Calculated properties

Formula; Symmetry; Method; Result
BeLiO₄P; No. 146; r2SCAN; "electron density of states mass 0.58 m_e; effective density of conduction states at 300 K 1.1e+19 per cm³; distance to the next conduction band 2.12 eV; hole mass 8.7 m_e; hole density of states mass 9.0 m_e; effective density of valence states at 300 K 6.8e+20 per cm³"
intermetallic Ba₂IrCu; No. 38; r2SCAN; "mean Bader basin volume (Ba) 30.1 Å³; mean Bader basin volume (Ir) 34.9 Å³; mean Bader basin volume (Cu) 23.6 Å³"
Cl₃NbO; No. 113; r2SCAN+rVV10; "bulk over shear modulus 1.50; longitudinal sound speed 3.26 km/s; transverse sound speed 1.94 km/s; mean sound speed 2.14 km/s; Debye temperature 225 K; minimum lattice thermal conductivity 0.49 W/(m K)"
CoO₅Te₂; No. 62; r2SCAN+U; computed band gap 3.0 eV